Computed values

According to r2SCAN, the La<sub>4</sub>SnSe<sub>3</sub> (100) surface [I4/mmm] (6.1 Å slab) has a vacuum work function of 2.88 eV. According to WC, a manganese substitutional on cobalt in K<sub>2</sub>AuCoO<sub>4</sub> [Pm] (substituted fraction x = 1/4) has a net spin magnetic moment per cell of 10 μB and a highest spin moment of any atom of 3.547 μB. At the r2SCAN+SOC level, Ca<sub>2</sub>Ir<sub>2</sub>In [P4/mbm] shows an electronic density of states near the Fermi level (within about 0.2 eV) of 0.292 states/eV per atom. At the r2SCAN+D3(BJ) level, a neutral O interstitial in Ta2Rh3 [Fdd2] (30-atom cell, Rh-rich) shows an E<sub>f</sub> of -1.68 eV. At the B1WC level, a neutral tellurium vacancy defect (site 1 of 3) in Cd<sub>6</sub>STe<sub>5</sub> [C222] (simulation box of 24 atoms) shows a computed maximum gap around the Fermi energy of 1.833 eV and a computed ε(lowest unoccupied) − ε(highest occupied) of 1.833 eV. According to r2SCAN, Y substituting for Ba (10-fold site) in Ba3AlO5 [I4/mcm] (1 in 24) has a substitution energy E<sub>sub</sub> of -2.75 eV. According to r2SCAN, an oxygen substitutional on nitrogen in Sc<sub>3</sub>SnCN [P-3m1] (substituted fraction x = 1/6) has a substitution energy E<sub>sub</sub> of -2.18 eV. At the r2SCAN+rVV10 level, the strontium peroxide (010) surface [Immm] (10.9 Å slab) shows an ionization potential of 3.91 eV. According to PBEsol+DMFT, a lithium substitutional on vanadium in kagome-staircase nickel orthovanadate (substituted fraction x = 1/4) has a largest local d moment surviving at long times in the paramagnet of 1.777 μB and a highest instantaneous on-site magnetic moment of the d electrons of 1.845 μB. At the BEEF-vdW level, a tin substitutional on nickel (4-fold site) in CuNi<sub>5</sub>Se<sub>8</sub> [F-43m] (Sn doping level: 5%) shows an electronic density of states near the Fermi level (within about 0.4 eV) of 0.689 states/eV per atom. At the r2SCAN level, Mg7BiTe8 [P-4m2] (far pair) shows a minimum Bi–Bi separation of 6.589 Å. At the HSE06 level, a neutral silicon vacancy defect (4-fold site) in NpIr<sub>2</sub>Si<sub>2</sub> [Cmme] (simulation box of 30 atoms) (remark: not the ground state) shows an electronic density of states near the Fermi level (within about 0.4 eV) of 0.368 states/eV per atom, a spin polarization near E<sub>F</sub> of 5.74 %, a net spin magnetic moment per cell of 22.87 μB and a highest spin moment of any atom of 3.609 μB. According to PBEsol, a neutral chlorine vacancy defect (3-fold site) in K<sub>4</sub>W<sub>2</sub>OCl<sub>10</sub> [I4/mmm] (34-atom host supercell, chemical potentials taken from the elemental phases) has an E<sub>f</sub> of 2.83 eV. At the PBEsol level, the Rb<sub>2</sub>ZrBr<sub>6</sub> (111) surface [Fm-3m] (6.1 Å slab) shows an E<sub>surf</sub> of 0.06 J/m2. At the r2SCAN level, In4Ga3AlSb8 [Cm] shows an a-axis lattice constant of 29.47 Å, a unit-cell edge length b of 4.494 Å and a unit-cell parameter c of 7.783 Å. At the RS-DDH level, CaBiTeSeBr [C2/m] shows a computed E<sub>gap</sub> of 2.25 eV. According to HSE06, the ScPt<sub>2</sub>Zn (110) surface [P4/mmm] (9.3 Å slab) (remark: doubtful) has a vacuum work function of 4.30 eV. According to HSE06, InAl<sub>3</sub>P<sub>3</sub>As [P1] has a computed maximum gap around the Fermi energy of 2.163 eV and a computed ε(lowest unoccupied) − ε(highest occupied) of 2.163 eV. According to PBEsol, Zn substituting for Al in Ce3AlC [Pm-3m] (1 in 8) has a substitution energy E<sub>sub</sub> of 0.61 eV. According to r2SCAN+D3(BJ), InAl<sub>2</sub>Se<sub>3</sub> [C2/m] has a harmonic mean of the directional hole effective masses of 1.148 mₑ. According to rMS-RPBEl, the ScHfAg (001) surface [Pnma] (18.1 Å slab) has an electronic density of states near the Fermi level (within about 0.2 eV) of 1.469 states/eV per atom. At the LDA level, a mercury substitutional on indium (10-fold site) in BaRh<sub>2</sub>In<sub>9</sub> [P6/mmm] (substituted fraction x = 1/18) shows an electronic density of states near the Fermi level (within about 0.4 eV) of 0.301 states/eV per atom. According to SevenNet-l3i5 (machine-learned potential), the cesium zirconium chloride (111) surface [Fm-3m] (12.0 Å slab) has an E<sub>surf</sub> of 0.04 J/m2. At the HSE06 level, the Sc<sub>5</sub>IrZn<sub>4</sub> (101) surface [P4/mmm] (12.8 Å slab) (remark: doubtful: it includes the strain energy of another functional's geometry) shows an E<sub>surf</sub> of 1.59 J/m2. At the rVV10 level, a two-dimensional structure of Mo<sub>2</sub>STe<sub>3</sub> [C2/m] (thickness 1 layer) shows a heat of formation of -0.25 eV atom⁻¹. According to SG4, the (110) surface of MgRuIrSn [F-43m] (6.7 Å film) has an electronic density of states near the Fermi level (within about 0.2 eV) of 0.894 states/eV per atom. At the r2SCAN level, Ni<sub>2</sub>SnAs [Pmmn] shows an a-axis lattice constant of 3.762 Å, a unit-cell edge length b of 5.061 Å and a unit-cell parameter c of 6.473 Å. At the r2SCAN level, TiTaC<sub>2</sub> [P-3m1] shows an a-axis lattice constant of 3.120 Å, a unit-cell parameter c of 15.23 Å, a density of 9.812 g/cm³, a mean nearest-neighbour (NN) spacing of 2.197 Å and a minimum interatomic distance of 2.171 Å. At the r2SCAN level, a zinc substitutional on manganese (next to 4 Ge and 4 Mn) in inverse Heusler Mn<sub>2</sub>CoGe (substituted fraction x = 1/16) (remark: doubtful: the run may have ended in a false, metastable or unconverged electronic or spin state) shows an electronic density of states near the Fermi level (within about 0.4 eV) of 0.452 states/eV per atom, a spin polarization near E<sub>F</sub> of -15.35 %, a net spin magnetic moment per cell of 65.73 μB and a highest spin moment of any atom of 3.752 μB. According to SCAN+rVV10, In<sub>3</sub>GaAl<sub>2</sub>As<sub>6</sub> [Cm] (remark: doubtful: it includes the strain energy of another functional's geometry) has a heat of formation of -0.39 eV atom⁻¹. According to r2SCAN+D3(BJ)-ATM, Zr<sub>2</sub>V<sub>2</sub>CuAg<sub>3</sub>Ga<sub>8</sub> [Fmm2] (remark: doubtful: it includes the strain energy of another functional's geometry) has a heat of formation of -0.15 eV atom⁻¹. According to HSE06, the Nb<sub>3</sub>W<sub>2</sub>Mo<sub>4</sub> (10-10) surface [P-3m1] (11.7 Å slab) has a vacuum work function of 3.91 eV.